Calculated properties

r2SCAN+rVV10 run on short-circuited Pt(111)/wurtzite Al0.67Sc0.33N(0001)/Pt(111) capacitor, 8 cation planes thick, ordered alloy with zigzag chains of the rarer cation, fcc Pt strained to fit the film, abrupt single-domain model, with Ru in place of the metal of the electrode's first plane at its top interface, polarized away from the top interface (remark: not checked against measurements; an electrode reconstructed) finished: out-of-plane polarization ratio P_mid-film/P_bulk = 103 %
r2SCAN+rVV10 run on a shorted capacitor of polar (Pca21) Hf0.5Zr0.5O2 (001) between Ti-ended TiN(111) electrodes, 8 cation planes thick, ordered alloy, rock-salt TiN strained to fit the film, abrupt single-domain model, polarization counted from cubic fluorite, with Nb in place of all the outermost cations and 1/2 O added for each outermost cation at its top interface, polarized away from the top interface (remark: not checked against measurements; the film became distorted at an interface) finished: out-of-plane polarization ratio P_mid-film/P_bulk = 77 %
r2SCAN+rVV10 run on a shorted capacitor of wurtzite AlN (0001) between Pt(111) electrodes, 8 cation planes thick, fcc Pt strained to fit the film, abrupt single-domain model, with 1/3 N removed for each outermost cation at its top interface, polarized toward the top interface (remark: not checked against measurements; an electrode reconstructed) finished: out-of-plane polarization ratio P_mid-film/P_bulk = 96 %
r2SCAN+rVV10 run on a shorted capacitor of polar (Pca21) Hf0.5Zr0.5O2 (001) between W(110) electrodes, 8 cation planes thick, ordered alloy, bcc W strained to fit the film, single domain, polarization counted from cubic fluorite, with Sn in place of all the outermost cations at its top interface, polarized toward the top interface (remark: not checked against measurements; an interface reacted) finished: out-of-plane polarization ratio P_mid-film/P_bulk = 114 %